Crystal & Symmetry & System & Functional & Remark & Result \\
\hline
Cr₆Na₃O₁₃ & C2/m & - & r2SCAN meta-GGA & - & max. atomic spin moment m_s 2.560 μ_B \\
PtSiTi & F4̄3m & +0.5% [001] uniaxial strain & B3LYP & - & computed energy band gap 2.06 eV \\
Ba₂I₂O & Cmmm & -1% [010] uniaxial strain & HSE06@PBE & - & computed energy band gap 3.61 eV \\
19H-CSi & P3m1 & +2.25% (112̄0) biaxial strain, out-of-plane dimension fixed & Tersoff (force field) & - & ΔE vs. the undeformed cell 18.10 meV per atom; average in-plane stress (tensile positive) 12.54 GPa \\
Ga3AlAs4 & Pmm2 & +2% biaxial strain in the (100) plane, other dimensions held & PET-OMAD-S (machine-learned potential) & without LO-TO splitting & highest Γ-point phonon frequency 338 cm^-1 \\
Co₆Ge₃MgSi₃ & P6̄m2 & under biaxial strain of -2.4% in the (0001) plane & DFT (PBE) & - & relative change in the (0001) interplanar spacing 1.101 % \\
AlAu₃LaSi & P2/m & - & DFT (PBE) & - & lattice constant a 5.403 Å; lattice parameter b 4.465 Å; lattice constant c 5.621 Å; theoretical density 10.83 g/cm3; mean nearest-neighbour distance 2.790 Å; angle between the a and c axes of the conventional cell 117.4 degrees \\
ordered Si₀.₅Ge₀.₃Sn₀.₂ & R3m & under biaxial strain of -0.75% in the (0001) plane & DFT (PBEsol) & - & density of states within about 0.2 eV of the Fermi energy 0.070 states/eV per atom \\
Ga₂NP & P3m1 & - & PBE+D3(BJ) & - & density of states within about 0.4 eV of the Fermi energy 0.221 states/eV per atom \\
ordered In₀.₆Ga₀.₂Al₀.₂P & Cm & - & SevenNet-l3i5 (machine-learned potential) & - & softest optical mode frequency at q = 0 (negative if unstable) 71.60 cm^-1 \\
ordered Hf₀.₅Zr₀.₂₅Ti₀.₂₅O₂ & Cmmm & under biaxial strain of +1.2% in the (010) plane & DFT (PBEsol) & - & maximum distance from Zr to its first-shell neighbors 2.127 Å; relative change in the (010) interplanar spacing -0.513 % \\
ordered Sn₀.₅Si₀.₂₅Ge₀.₂₅O₂ & Immm & under biaxial strain of -1.5% in the (001) plane & HSE06@PBE & - & computed energy band gap 3.73 eV \\